First-principles data

Q: What does r²SCAN give for the recoil ejection of HfCl(OH2) from the surface of amorphous HfO2 with 6.7 OH per nm², then modified (added HCl: 3.3 per nm²) (kick along the outward normal to the group fragment of 1 Hf, 1 Cl, 1 O and 2 H as a whole, which has 5 Hf-O bonds to the surface and whose Hf lies 2.37 Å below the highest atom, 1.19 nm² cell at 0 K) (remark: a learned potential made the glass)?
A: The mean length of its Hf-O bonds to the surface before the kick is 2.15 Å, the intragroup Hf-O bond length before the kick is 2.17 Å, the intragroup Hf-Cl bond length before the kick is 2.51 Å, the mean internal O-H bond length of the group before the kick is 0.99 Å, the net Bader (AIM) charge on the group in the pre-recoil state is 1.93 e and the Bader charge on the kicked Hf atom before the kick is 2.64 e.